At the transition-state theory on r²SCAN+rVV10 (no better than guessing on published processes) level, the initial uptake of tricarbonyl(trimethylenemethane)ruthenium after the inhibitor butanal (100 Pa; a layer with a one-molecule gap in each cell wherever it stays) on clean TiN(100) versus amorphous SiO2 with a surface OH density of 4.1 per nm² (10 Pa precursor partial pressure) (remark: this method missed its lab check on sticking probabilities; first steps on ideal surfaces, not a film's selectivity; one patch of a glass that a learned potential made; the reference surface relaxed to a lower form; the slab has a lower form; this approach missed its lab check on selectivity; uptake on TiN(100) is rough) shows a log10(rate on TiN(100) / rate on SiO2) at 150 °C of -20.0.